Computed values

RhVO4 (Cmcm), (112) surface, 2 O termination above O, from the bulk band edges by HSE06 => ionization potential (IP) 7.46 eV
La2Pd4Pt2B (I4/mmm), (101) surface, ending in LaPd2Pt over B by r2SCAN => surface energy σ 1.01 J m-2
Ni2V2O7 (C2/m), (110) surface, O termination above O and Ni by r2SCAN+U => surface energy σ 0.75 J m-2
Ga2SbAs (I-42d), Mg on Ga's site by DD-RSH-CAM => acceptor ionization energy (0/−) 0.01 eV, acceptor level (0/−) below Ec 1.19 eV
FeCoSn4 (I422), (110) surface, ending in half a plane of Sn over Sn and FeCo by r2SCAN => workfunction 4.60 eV
Ca2CrSbO6 (P21/c), (10-1) surface, ending in 2 O over O by r2SCAN+U => outward displacement of the outermost O atoms relative to the slab centre -0.18 Å
Ba3FeO5 (Pnma) by r2SCAN+U => volume per atom 17.6 Å^3/atom
SrMg2Sb2 (P-3m1), interstitial Sb by r2SCAN+rVV10 with HSE06 band edges (remark: further charges may be stable) => acceptor ionization energy (0/−) 0.89 eV, acceptor level (0/−) below Ec 0.61 eV
LaAuGe0.75Sn0.25 (P63mc), random alloy by r2SCAN => volume per atom 24.6 Å^3/atom
half-Heusler LaPdBi, palladium vacancy (VPd), under the most favorable growth conditions for the defect by r2SCAN+rVV10 with HSE06 band edges => defect formation energy at the valence band maximum (q = 0) 0.23 eV
RbAgSe4 (P2_12_12_1), hydrogen in an interstitial position (H_i) by r2SCAN+rVV10 with HSE06 band edges => unpaired-electron count n_unp at a net charge of +1 0.00, unpaired-electron count n_unp at a net charge of 0 1, unpaired-electron count n_unp at a net charge of -1 0.00
rutile SnO2 (P4_2/mnm), zinc–fluorine complex (ZnSn–FO) by r2SCAN => pairing energy (energy released on pairing) for (F_O-Zn_Sn)^× from F_O^• + Zn_Sn′ 1.05 eV, pairing energy (energy released on pairing) for (F_O-Zn_Sn)′ from F_O^• + Zn_Sn′′ 1.46 eV
Nb2OF8 (P2/c), fluorine vacancy (VF), 4g (0.46, 0.1, 0.08), in the defect's most favourable growth limit by r2SCAN+rVV10 with HSE06 band edges => formation energy ΔEf with the Fermi level at the center of the bandgap -0.84 eV
3C-SiC (F-43m), O on C's site next to O on C's site by r2SCAN => pairing energy (energy released on pairing) for (O_C-O_C)^•••• from O_C^•• + O_C^•• -1.59 eV, pairing energy (energy released on pairing) for (O_C-O_C)^•• from O_C^• + O_C^• 0.60 eV
LiCuCO3 (P21/c), Zn on Cu's site by r2SCAN with HSE06 band edges => ZPL of the conduction-band-to-defect transition (initial charge state +1) 1.83 eV, Franck–Condon relaxation energy on electron trapping by the +1 charge state 1.01 eV, mean phonon energy of the q → q − 1 electron-capture transition with q = +1 64 meV, lower limit of the Huang-Rhys parameter for electron capture at q = +1 15.9, classical electron capture barrier ΔEb (initial charge +1) 0.17 eV, peak emission energy Eem for electron capture at charge +1 (if radiative) 0.82 eV
LiYSiO4 (P2_1/c), (001) surface, O termination above O and Li, from the bulk band edges by r2SCAN => ionization potential (IP) 7.87 eV
K2GeAs2 (Ibam), oxygen dopant on an arsenic site (OAs), under the most favorable growth conditions for the defect by r2SCAN+rVV10 with HSE06 band edges (remark: further charges may be stable) => formation energy ΔEf with the Fermi level at the center of the bandgap 1.27 eV
AgIn2SbTe2 (I-4m2), (112) surface, InTe termination above AgSb by r2SCAN+rVV10 => outward displacement of the outermost In atoms relative to the slab centre -1.23 Å, outward displacement of the outermost Te atoms relative to the slab centre -0.33 Å
ZrSeS2 (P2_1/m), (102) surface, half a plane of S termination above half a plane of S, Zr, half a plane of S, Se, Se, half a plane of S and Zr, from the bulk band edges by r2SCAN+rVV10 => E_vac − E_CBM 4.53 eV
MgCd3Te4 (I-42m), (110) surface, Cd2Te2 termination above MgCdTe2, from the bulk band edges by HSE06 => ionization potential (IP) 5.97 eV
Ba4Zn3Al (Pmm2), (011) surface, 2 Ba termination above 2 Zn by r2SCAN => workfunction 1.89 eV
PbSnTe2 (R3m), (10-14) surface, Sn termination above Te, from the bulk band edges by r2SCAN+rVV10 => E_vac − E_CBM 3.83 eV
Ca2ZrTiSi2O10 (P-1) by r2SCAN with HSE06 band edges (remark: only lower bounds) => p-type pinning level above the valence band edge 1.71 eV, n-type doping limit (E_CBM − EF) 0.04 eV
LiMg4Os2H13 (P63/mmc), Zn on Li's site by DD-RSH-CAM => transition level (+/−) above Ev 4.33 eV, transition level (+/−) below Ec 1.48 eV
Mg3ZnO4 (Cm), (11-1) surface, MgZnO2 termination above Mg2O2, from the bulk band edges by HSE06 => E_vac − E_CBM 2.60 eV
zircon-type ZrSiO4, vacancy–phosphorus complex (VSi–PSi) by r2SCAN (remark: P_Si–v_Si can rearrange into a lower defect) => transition level (0/3−) above Ev 1.72 eV
La5Zn2Sn (I4/mcm), (001) surface, half a plane of Sn termination above 2 La by r2SCAN => directionally averaged tensile surface stress 1.1 N/m
Sr2ZnN2 (I4/mmm), strontium vacancy (VSr), under the most favorable growth conditions for the defect by r2SCAN with HSE06 band edges => defect formation energy at the valence band maximum (q = +2) 3.20 eV, defect formation energy at the valence band maximum (q = -2) 5.78 eV
monoclinic Ga2O3, vacancy–calcium complex (VGa–CaGa) by r2SCAN (remark: Ca_Ga–v_Ga(-3) may not be converged; Ca_Ga–v_Ga can rearrange into a lower defect) => transition level (−/3−) above Ev 1.53 eV
Ti8CN7 (Fm-3m), dilute Al solute by r2SCAN (remark: it replaces Ti) => E_sol at the solubility limit 1.01 eV, change in volume on solute incorporation -1.9 Å³ per solute atom
Cu2HgGeSe2S2 (C2), (110) surface, ending in half a plane of Hg over Se and, on the other side, ending in half a plane of Hg over S by r2SCAN => surface energy averaged over both terminations 0.41 J m-2, half the trace of the mean surface stress tensor (tensile positive) -0.2 N/m
Y4N3 (R-3m) by r2SCAN+rVV10 => nearest-neighbour Y–N distance 2.34 Å